r2SCAN+rVV10 gives Ce₃Na₄PaSe₈ (R3̄m, #166) a D(E_F) with spin-orbit interaction of 0.61 per eV per atom. r2SCAN predicts that CuGe₃P₄ (Pmn2₁, #31) has a width of the hyperbolic frequency range of 1.12 eV and a mean ε2 over 800–2500 nm (interband only, no Drude term) of 5.2. r2SCAN+U predicts that RbMoO(PO4)Cl (P4/nmm) has an average Bader volume of Rb of 28.0 Å^3, an average Bader volume of Mo of 10.1 Å^3, an average Bader volume of P of 2.8 Å^3, an average Bader volume of O of 16.3 Å^3 and an average Bader volume of Cl of 33.1 Å^3. r2SCAN gives Al₉Co₂Sr (I4₁/amd, #141) a resistivity–mean free path product along the worst axis of 46.6 ×10⁻¹⁶ Ω m². r2SCAN gives Ge₃Pt₄ScSr₂ (P4̄m2, #115) a 4p orbital population per Ge atom (occupied states) of 3.1 and a barycentre of the filled part of the Ge 4p band referenced to the Fermi energy of -3.57 eV. r2SCAN gives F₆GaInK₂ (R3̄, #148) an effective mass of electrons in the (001) plane of 0.94 m0 and a m_e*[001] of 1.6 m0. r2SCAN+rVV10 predicts that C4H5N3I2 (P-1) has a mean Bader effective charge Q_B of C of 0.22 e, a mean Bader effective charge Q_B of H of 0.04 e, a mean Bader effective charge Q_B of N of -0.54 e and a mean Bader effective charge Q_B of I of 0.27 e. r2SCAN predicts that AgBaZn₂ (R3m, #160) has a 5p orbital population per Ba atom (occupied states) of 6.0, a barycentre of the filled part of the Ba 5p band referenced to the Fermi energy of -14.28 eV, a 4d orbital population per Ag atom (occupied states) of 9.9, a barycentre of the filled part of the Ag 4d band referenced to the Fermi energy of -5.16 eV, a 3d orbital population per Zn atom (occupied states) of 10 and a barycentre of the filled part of the Zn 3d band referenced to the Fermi energy of -7.45 eV. r2SCAN shifted to the HSE06 gap gives Dy₂K₃O₆Pm (C2/m, #12) a n(589 nm, E ⊥ ab) of 1.79, an a-axis refractive index at 589 nm of 1.87 and an index of refraction for b-polarized light (589 nm) of 1.87. r2SCAN predicts that N₄ScTiZr₂ (P2/m, #10) has a 2p orbital population per N atom (occupied states) of 4.2 and a barycentre of the filled part of the N 2p band referenced to the Fermi energy of -5.02 eV. r2SCAN+rVV10 shifted to the HSE06 gap gives Br₆PbPd (C2/c, #15) a long-wavelength limit of the optical refractive index n_∞ of 2.75, a high-frequency dielectric constant ε_∞ of 7.58, an index of refraction at 589 nm of 3.96, a birefringence in the long-wavelength limit of 0.142, a birefringence at a wavelength of 589 nm of 0.591 and a photon energy hν at the 1 per micron onset of direct absorption of 1.75 eV. r2SCAN predicts that Ca₂Li₂O₇Si₂ (P6₁22, #178) has a 3p orbital population per Si atom (occupied states) of 0.9, a Si 3p-band center vs. VBM (occupied states) of -3.47 eV, a 2p orbital population per O atom (occupied states) of 5.3 and an O 2p-band center vs. VBM (occupied states) of -1.90 eV.